- In2GaP3 (P3m1), Pb substituting for In (site 2 of 2), 1 in 8: r2SCAN (remark: doubtful: it includes the strain energy of another functional's geometry) substitutional energy 1.82 eV
- SiGeO4 (Pnc2), Ga substituting for Ge, 1 in 4: PBE substitutional energy 1.09 eV
- SnSi<sub>2</sub>Ge<sub>3</sub> (No. 156), phosphorus-on-germanium substitution (PGe) (next to 1 Ge and 3 Sn), substituted fraction x = 1/12: LDA substitutional energy 0.08 eV
- Ga5AlN4As2 (P3m1), Se substituting for N (site 2 of 4), 1 in 12: r2SCAN substitutional energy 0.45 eV
- ZrNbO<sub>4</sub> (No. 115), indium-on-niobium substitution (InNb), doped at 1 in 4, biaxially strained by -2.4% in the (001) plane: MACE-MPA-0 (machine-learned potential) substitutional energy 0.48 eV
- Hf<sub>3</sub>Ge<sub>3</sub>N<sub>8</sub> (No. 44), carbon-on-nitrogen substitution (CN) (next to 2 Ge and 2 Hf), substituted fraction x = 1/16: MACE-MPA-0 (machine-learned potential) substitutional energy 2.67 eV
- Al<sub>3</sub>GaPSb<sub>2</sub>As (No. 6), germanium-on-antimony substitution (GeSb) (next to 4 Al), substituted fraction x = 1/8: PBEsol (remark: doubtful) substitutional energy 0.71 eV
- SnGeN2 (Ima2), In substituting for Sn, 1 in 8: PBEsol substitutional energy 0.64 eV
- ZnGa<sub>2</sub>S<sub>4</sub> (zinc thiogallate), copper-on-zinc substitution (CuZn) in a sheet, substituted fraction x = 1/4: PBEsol substitutional energy 1.20 eV
- ScGeSbTe<sub>4</sub> (No. 160), gallium-on-germanium substitution (GaGe), substituted fraction x = 1/4: SevenNet-l3i5 (machine-learned potential) (remark: doubtful: it includes the strain energy of another functional's geometry) substitutional energy -0.33 eV
- MoWSe<sub>2</sub>Te<sub>2</sub> (No. 156), tantalum-on-tungsten substitution (TaW), substituted fraction x = 1/4: r2SCAN (remark: doubtful: it includes the strain energy of another functional's geometry) substitutional energy -0.87 eV
- TiSi2-type Al<sub>2</sub>Ru, cadmium-on-aluminum substitution (CdAl), substituted fraction x = 1/16: r2SCAN substitutional energy 2.53 eV
- W3MoSi8 (Pmmm), In substituting for Si (next to 5 Si and 5 W), 1 in 16: rev-vdW-DF2 (remark: doubtful: it includes the strain energy of another functional's geometry) substitutional energy 2.44 eV
- Al<sub>3</sub>GaN<sub>4</sub> (No. 6), carbon-on-nitrogen substitution (CN) (site 2 of 4), substituted fraction x = 1/16: PBEsol substitutional energy 4.59 eV
- ZrW2TiSi4 (Pmm2), Sb substituting for Si (next to 6 Si, 1 Ti, 3 W and 2 Zr), 1 in 16: LDA substitutional energy 0.98 eV
- CrSr<sub>3</sub>N<sub>3</sub> (No. 176), nickel-on-chromium substitution (NiCr), substituted fraction x = 1/4: PW91 (remark: doubtful: it includes the strain energy of another functional's geometry) substitutional energy 2.57 eV